{"compound": "gaseous Br2", "system": "name: bromine", "method": "G0W0@ωB97X-D3(BJ)//ωB97X-D3(BJ)", "remark": "not checked against measurements", "binding energy of occupied level 4 (counted from the highest, with levels of like energy grouped) [eV]": 23.4, "binding energy of occupied level 5 (counted from the highest, with levels of like energy grouped) [eV]": 26.7}